First-principles data

* CsH2SI (P21/m): DFT-r2SCAN lattice parameter along the a axis 5.586 Å, b-axis length 10.64 Å, c lattice constant 5.885 Å
* CoInZnZr (F-43m): DFT (LDA) DOS near E<sub>F</sub> (about ±0.4 eV) 0.541 states/eV per atom
* C<sub>2</sub>SiTi (P-4m2): MS-PBEl directionally averaged hole effective mass (harmonic mean) 0.770 mₑ
* Cd<sub>3</sub>Ge<sub>2</sub>HgTe<sub>8</sub> (C2): DFT-HSE06 atomic volume 35.6 Å^3/atom
* CoMn<sub>6</sub>Pt (P4/mmm), point defect Ir<sub>Co</sub>, 1 in every 4 substituted: PBEsol+DMFT largest lasting magnetic moment of any d shell in the paramagnetic regime 2.026 μB, highest instantaneous on-site magnetic moment of the d electrons 2.756 μB
* Ge7Si (Pm): revTPSS calculated ε(lowest unoccupied) − ε(highest occupied) 0.000 eV
* RuSc<sub>2</sub>Zn<sub>2</sub> (I4/mmm), point defect In<sub>Zn</sub>, 1 in every 10 substituted: MACE-MPA-0 (machine-learned potential) substitution energy E<sub>sub</sub> 0.23 eV
* TiSn3O8 (Immm): DFT-HSE06 calculated E<sub>g</sub> 3.82 eV